DFT results

Mg₂GeSiN₄ (P2₁), (010) biaxial strain, ε_∥ = +1%, ε_⊥ = 0
functional: PBE0@PBE
theoretical direct gap E_g,dir: 5.439 eV

HCl (I4mm), at p = 1 GPa
functional: HSE06@PBE
theoretical direct gap E_g,dir: 6.742 eV